r²SCAN+rVV10 run on glassy ZnSnMgOx (Zn:Sn:Mg = 51:33:16) (remark: a learned potential made the glass) finished: mass per unit volume = 5.763 g/cc, Young modulus = 113 GPa, average cation coordination number = 4.94, mean bond distance = 2.029 Å, formation energy relative to the pure elements = -1.84 eV/atom
r²SCAN with HSE06's shift run on amorphous Hf70Ti17Al13 oxide (remark: a learned potential made the glass) finished: computed band gap energy by the Tauc method = 4.27 eV, RI at 633 nm = 2.120
DFT-r2SCAN run on glassy Ge–Si–Te–Se (27 at.% Ge, 22 at.% Si, 24 at.% Te and 27 at.% Se) (remark: a learned potential made the glass) finished: low-frequency dielectric constant = 14.3
r²SCAN+rVV10 run on glassy Zr-Mg-O-N (cation ratio Zr:Mg = 53:47, N/(N+O) = 0.38) (remark: a learned potential made the glass) finished: mass per unit volume = 4.570 g/cc, Young modulus = 147 GPa, average cation coordination number = 5.26, mean bond distance = 2.115 Å, formation energy relative to the pure elements = -2.56 eV/atom
r²SCAN with HSE06's shift run on glassy HfZrAlTaOx (Hf:Zr:Al:Ta = 44:32:16:8) (remark: a learned potential made the glass) finished: computed band gap energy by the Tauc method = 5.10 eV, RI at 633 nm = 2.082
r²SCAN with HSE06's shift run on amorphous Si85H10B5 at 2.246 g/cm³ (remark: a learned potential made the glass; this method failed a lab check: refractive index) finished: RI at 633 nm = 4.065
DFT-r2SCAN run on glassy SnInAlZnOx (Sn:In:Al:Zn = 43:26:20:11) (remark: a learned potential made the glass) finished: low-frequency dielectric constant = 13.8
DFT-r2SCAN run on glassy Si-Ba-O-N (cation ratio Si:Ba = 65:35, N/(N+O) = 0.29) (remark: a learned potential made the glass) finished: low-frequency dielectric constant = 10.3
r²SCAN+rVV10 run on glassy HfMgZrNbOx (Hf:Mg:Zr:Nb = 49:25:14:12) (remark: a learned potential made the glass) finished: mass per unit volume = 6.996 g/cc, Young modulus = 132 GPa, average cation coordination number = 6.00, mean bond distance = 2.077 Å, formation energy relative to the pure elements = -3.45 eV/atom
DFT-r2SCAN run on glassy HfAlNbOx (Hf:Al:Nb = 72:23:5) (remark: a learned potential made the glass) finished: low-frequency dielectric constant = 18.3
r²SCAN+rVV10 run on glassy HfNbLaZrOx (Hf:Nb:La:Zr = 59:19:12:10) (remark: a learned potential made the glass) finished: mass per unit volume = 7.794 g/cc, Young modulus = 133 GPa, average cation coordination number = 6.51, mean bond distance = 2.147 Å, formation energy relative to the pure elements = -3.57 eV/atom
r²SCAN+rVV10 run on glassy In-Sn-Zn-O (cation ratio In:Sn:Zn = 73:16:11) (remark: a learned potential made the glass) finished: mass per unit volume = 6.755 g/cc, Young modulus = 110 GPa, average cation coordination number = 5.60, mean bond distance = 2.137 Å, formation energy relative to the pure elements = -1.76 eV/atom
DFT-r2SCAN run on melt-quenched amorphous Zr–W–Ni (58 at.% Zr, 28 at.% W and 14 at.% Ni) (remark: a learned potential made the glass) finished: mass per unit volume = 9.659 g/cc, mean number of nearest neighbours = 12.5, mean bond distance = 3.035 Å, formation energy relative to the pure elements = 0.0839 eV/atom
DFT-r2SCAN run on glassy ZnGaHfOx (Zn:Ga:Hf = 50:41:9) (remark: a learned potential made the glass) finished: low-frequency dielectric constant = 13.4
r²SCAN+rVV10 run on glassy BC (atomic ratio B:C = 70:30, mass density 2.529 g cm⁻³) (remark: a learned potential made the glass) finished: Young modulus = 391 GPa, mean number of nearest neighbours = 4.96, mean bond distance = 1.711 Å, formation energy relative to the pure elements = 0.280 eV/atom, pressure P = -1.2 GPa
r²SCAN with HSE06's shift run on glassy SiAlNaOx (Si:Al:Na = 69:16:15) (remark: a learned potential made the glass) finished: computed band gap energy by the Tauc method = 6.62 eV, RI at 633 nm = 1.489
r²SCAN+rVV10 run on amorphous As30Se70 (remark: a learned potential made the glass) finished: mass per unit volume = 4.374 g/cc, Young modulus = 14.4 GPa, mean number of nearest neighbours = 2.30, mean bond distance = 2.414 Å, formation energy relative to the pure elements = -0.00425 eV/atom
DFT-r2SCAN run on glassy AlZrTiOx (Al:Zr:Ti = 56:39:5) (remark: a learned potential made the glass) finished: low-frequency dielectric constant = 14.7
r²SCAN with HSE06's shift run on glassy Ge–Sb–S (8 at.% Ge, 56 at.% Sb and 36 at.% S) (remark: a learned potential made the glass) finished: RI at 1550 nm = 4.352
DFT-r2SCAN run on melt-quenched amorphous W–Al–Mo–B (40 at.% W, 23 at.% Al, 22 at.% Mo and 15 at.% B) (remark: a learned potential made the glass) finished: mass per unit volume = 11.84 g/cc, mean number of nearest neighbours = 12.1, mean bond distance = 2.740 Å, formation energy relative to the pure elements = 0.0929 eV/atom
DFT-r2SCAN run on glassy In-Zn-Ga-O (cation ratio In:Zn:Ga = 65:27:8) (remark: a learned potential made the glass) finished: low-frequency dielectric constant = 16.6
r²SCAN+rVV10 run on glassy In-Ga-Sn-O (cation ratio In:Ga:Sn = 57:28:15) (remark: a learned potential made the glass) finished: mass per unit volume = 6.499 g/cc, Young modulus = 116 GPa, average cation coordination number = 5.45, mean bond distance = 2.083 Å, formation energy relative to the pure elements = -1.85 eV/atom
r²SCAN with HSE06's shift run on glassy SiBLiOx (Si:B:Li = 62:27:11) (remark: a learned potential made the glass) finished: computed band gap energy by the Tauc method = 7.83 eV, RI at 633 nm = 1.492
r²SCAN with HSE06's shift run on amorphous Al60Ba40 oxide (remark: a learned potential made the glass) finished: computed band gap energy by the Tauc method = 4.96 eV, RI at 633 nm = 1.726